Formula & Symmetry & Method & Volume [Å³/atom] \\
\hline
BiLa₄SbAs₂ & P2/m, #10 & r2SCAN+rVV10 & 32.4 \\